Simulation summary

A surface Ru atom (bonded to 9 Ru, and to Cl of the adsorbate; 1.2 Å below the adsorbate-free surface's top heavy atom; one of 3 alike) beside reacted MoOCl4 (split into Cl3MoO (on O and Ru) and Cl (on Ru)) on O-precovered Ru(0001) (0.25 ML, hcp sites, 2×2) (at a coverage of 0.99/nm²) was studied in r2SCAN on r2SCAN+rVV10 geometries (remark: other products may be lower), where its ground-state Bader charge of Ru equals 0.13 e, its final-state partial charge on Ru from Bader analysis, including the charge of the core hole equals -0.17 e and its initial-state Ru 3d5/2 CLS range over like atoms (max − min) equals 0.07 eV.